Calculated properties

Formula	Space group	Case	Functional	Result
PaNiGe	Pnma, orthorhombic	-	DFT (r2SCAN)	density 11.28 g/cm³; energy above competing phases 22 meV/atom; cohesive energy 5.58 eV/atom; states at Fermi level 0.54 per eV per atom
WOF3	C2	-	r2SCAN+U+rVV10	density 6.61 g/cm³; energy above competing phases 90 meV/atom
Na3FeO4 (sodium ferrate(V))	I-42m, tetragonal	-	r2SCAN+U	density 2.86 g/cm³
NaLaSe2	R-3m, rhombohedral	-	DFT (r2SCAN)	density 4.64 g/cm³; energy above competing phases -61 meV/atom; cohesive energy 4.54 eV/atom
Li4ZnF6	R3, rhombohedral	-	DFT (r2SCAN)	density 3.36 g/cm³; cohesive energy 4.17 eV/atom
Li2AgBiO4	P2/m	-	DFT (r2SCAN)	density 6.22 g/cm³; cohesive energy 3.69 eV/atom
K2CuFeCl6	P4/m	-	r2SCAN+U+rVV10	density 3.00 g/cm³; energy above competing phases 16 meV/atom; states at Fermi level 0.07 per eV per atom
N2S5O7	P1, triclinic	spin-unpolarized	r2SCAN+D4	density 2.11 g/cm³